Calculated properties

Task: estimate the r2SCAN meta-GGA result for ScTaO4 in Pnc2.
Answer: electron effective mass m* 1.60 mₑ

Q: What does r2SCAN+rVV10 give for I-AuBr in I41/amd?
A: The electron effective mass m* is 0.20 mₑ.

Q: What does r2SCAN+U give for Sr3FeO4F in I4/mcm?
A: The electron effective mass m* is 25.00 mₑ.

Task: estimate the r2SCAN+U result for VP3O9 in Cc.
Answer: electron effective mass m* 22.00 mₑ

Q: What does r2SCAN meta-GGA give for Ho2SiO4S in Pbcm?
A: The electron effective mass m* is 0.59 mₑ.

Task: estimate the r2SCAN meta-GGA result for GaBO3 in Pnma.
Answer: electron effective mass m* 0.53 mₑ

Task: estimate the r2SCAN+rVV10 result for Ca4Te3Br2 in C2/m.
Answer: electron effective mass m* 0.55 mₑ

Q: What does r2SCAN+rVV10 give for PbTcCl6 in C2/m?
A: The electron effective mass m* is 6.20 mₑ.

Task: estimate the r2SCAN+U result for Tl2CdCoF6 in R-3m.
Answer: electron effective mass m* 0.58 mₑ

Task: estimate the r2SCAN+rVV10 result for Ba3SrCa2S6 in C2/m.
Answer: electron effective mass m* 0.44 mₑ

Q: What does HSE06 hybrid DFT give for CsCeZnS3 in Cmcm?
A: The electron effective mass m* is 0.74 mₑ.

Task: estimate the r2SCAN+rVV10 result for C2H8ClN5O in P-1.
Answer: electron effective mass m* 9.20 mₑ

Q: What does r2SCAN+rVV10 give for LaIn2GaBr6 in R3?
A: The electron effective mass m* is 2.70 mₑ.

Task: estimate the r2SCAN meta-GGA result for Pb2(C2O4)Cl2 in C2/m.
Answer: electron effective mass m* 3.50 mₑ

Task: estimate the r2SCAN+U result for SrMnO(BO3) in Pnma.
Answer: electron effective mass m* 5.30 mₑ

Task: estimate the r2SCAN+rVV10 result for Sr6Bi2AsP in P21/c.
Answer: electron effective mass m* 0.16 mₑ

Q: What does r2SCAN+rVV10 give for NaCdAlCl6 in P312?
A: The electron effective mass m* is 0.46 mₑ.

Q: What does r2SCAN+rVV10 give for Bi14PdBr16 in P-1?
A: The electron effective mass m* is 2.40 mₑ.

Q: What does r2SCAN meta-GGA give for SrSnO3 in P4/mbm?
A: The electron effective mass m* is 0.29 mₑ.

Task: estimate the r2SCAN+rVV10 result for MnMoS4 in Cmm2.
Answer: electron effective mass m* 1.10 mₑ

Task: estimate the r2SCAN+U result for Mn2WO5 in C2/c.
Answer: electron effective mass m* 1.70 mₑ

Task: estimate the r2SCAN meta-GGA result for Zn2PdO4 in Imma.
Answer: electron effective mass m* 0.49 mₑ

Task: estimate the r2SCAN+rVV10 result for C17H19N in P-1.
Answer: electron effective mass m* 2.50 mₑ

Task: estimate the r2SCAN+rVV10 result for CsRb5Cl6 in C2/m.
Answer: electron effective mass m* 0.43 mₑ

Task: estimate the r2SCAN+rVV10 result for SnPTe3 in Pc.
Answer: electron effective mass m* 0.63 mₑ

Task: estimate the r2SCAN+rVV10 result for C16H9NO2S in P-1.
Answer: electron effective mass m* 2.30 mₑ

Q: What does r2SCAN meta-GGA give for AgMgP2O7 in C2?
A: The electron effective mass m* is 9.20 mₑ.

Q: What does r2SCAN+rVV10 give for Fr3Sb2Cl9 in P-3m1?
A: The electron effective mass m* is 0.88 mₑ.

Q: What does r2SCAN meta-GGA give for Zn2ScO2(PO4) in C2/c?
A: The electron effective mass m* is 0.47 mₑ.

Task: estimate the r2SCAN+U+rVV10 result for Rb2KTiCl6 in Immm.
Answer: electron effective mass m* 4.30 mₑ

Task: estimate the r2SCAN meta-GGA result for Cs2BeGeO4 in Fddd.
Answer: electron effective mass m* 0.43 mₑ

Task: estimate the r2SCAN meta-GGA result for Rb2Zn5As4 in Cmcm.
Answer: electron effective mass m* 0.16 mₑ